[HSE] alpha-Al2O3, silicon atom occupying an aluminum lattice site next to an oxygen self-interstitial, charge 0, spin 1/2, about C1 symmetry, nucleus: O with 1 Si at 1.70 Å and 3 Al at 1.90 to 2.02 Å, 2.08 Å from the atom with the most spin (remark: this charge is never the stable one): smallest-magnitude principal value of the ¹⁷O hyperfine tensor = -34.2 MHz, oxygen-17 hyperfine interaction tensor eigenvalue with the middle absolute value = -34.3 MHz, ¹⁷O principal hyperfine coupling constant (largest in magnitude) = -56.7 MHz, core-polarisation term of the isotropic ¹⁷O HFCC = 5.28 MHz